Ni₂CoSe₄ (space group Cm), (001) surface plane; r²SCAN+rVV10; surface formation energy 0.76 J m⁻²
YAgTe₂ (space group P-42₁m); AMSET without the carriers' screening of phonons (r²SCAN's bands fitted to HSE06's, with spin-orbit coupling); n-type carrier mobility at 900 K computed with AMSET 11 cm²/Vs; n-type PF_max at 900 K calculated with AMSET 22.6 μW/(cm K²); S (AMSET, ne = 10¹⁹ cm⁻³, T = 900 K) -483 uV/K; zT_max (n-type, 900 K, assumed κ_lat) 0.99; μe (AMSET, 900 K, second-best axis) 6 cm²/Vs; intrinsic electron–polar-phonon scattering rate at 900 K 256.9 per ps
Cu2GaBS4 (space group I-4); a learned potential, harmonic, on a structure that the potential relaxed and DFT didn't; minimum optical mode frequency at Γ from a machine-learning force field (MLFF, imaginary modes negative) 83 cm^-1; highest Γ-point phonon frequency without LO-TO splitting (machine-learning potential) 645 cm^-1; minimum phonon frequency over cell-doubling q-points with a machine-learned interatomic potential (negative values denote imaginary frequencies) 75 cm^-1; most negative phonon frequency (MLIP, 0 if no imaginary modes) 0 cm^-1; MLIP maximum phonon frequency 673 cm^-1; average vibrational frequency calculated with a machine-learned force field 286 cm^-1
bütschliite K₂Ca(CO₃)₂; rev-vdW-DF2; heat of formation -2.15 eV per atom
half-Heusler ErNiBi; r2SCAN; κL along the highest-κ direction at 300 K (r2SCAN, BTE) 11.90 W/m-K
MnNi₅As (space group P4/mmm); r2SCAN; magnetization M 0.71 μB/atom
L21 Fe₂TiAl; r2SCAN; density ρ 6.26 g/cc; energy above the lowest-energy combination of other phases 40 meV per atom; density of states at the Fermi level 0.57 per eV per atom
Ni₂Pa₃B₂N₃ (space group I4/mmm); r2SCAN; V/N 12.4 Å3/atom
orthorhombic bismuth chromite, gap: HSE06, wavelength: 193, period: 100, width: 30, height: 225; Meep, on r²SCAN+U with the gap of HSE06; wire-grid polarizer extinction ratio at 193 nm 45.5 dB; wire grid polarizer transmission (193 nm) 12 %
body-centered cubic elemental barium; HSE06; magnetization M 0.00 μB/atom
RbInO (space group C2/m); r2SCAN; magnetization M 0.00 μB/atom
FeB2O4 (space group P-1); r²SCAN+U; V/N 8.1 Å3/atom
Sr₃Ga₂O₆ (space group I4/mmm); Boltzmann equation in r²SCAN; off-diagonal fraction κOD/κL at 300 K (BTE, r2SCAN) 9.70 %; ratio of largest to smallest principal lattice thermal conductivity at 300 K from the phonon Boltzmann equation at the r²SCAN level 1.38; lattice contribution to the thermal conductivity along the least conducting axis at 300 K, calculated by solving the BTE with the r²SCAN functional 4.49 W/m-K; mean relative phonon linewidth at 300 K (BTE, r2SCAN) 2.96 %; r2SCAN direction-averaged lattice thermal conductivity κL at 300 K 5.64 W/m-K
V₁₂CuGe₃ (space group Pmmm); r2SCAN; calculated VBM–CBM gap 0.00 eV
zinc-blende cadmium(II) telluride (space group F-43m); HSE06; calculated minimum direct energy gap 1.51 eV; vs observed: band gap = 1.5 eV (zinc blende)
Ca3SnF2 (space group Cmcm); r²SCAN's bands fitted to HSE06's (with spin-orbit coupling); HSE06+SOC band gap of the bands used 1.39 eV